DFT results

HSE06 predicts that Ba$_{6}$ZrSe$_{5}$S$_{3}$ (Fmm2, orthorhombic) (remark: doubtful: it includes the strain energy of another functional's geometry) has an E$_{mix}$ (ref. Ba$_{6}$ZrS$_{8}$ and Ba$_{6}$ZrSe$_{8}$, both Fm$\bar{3}$m) of 9.378 meV/atom.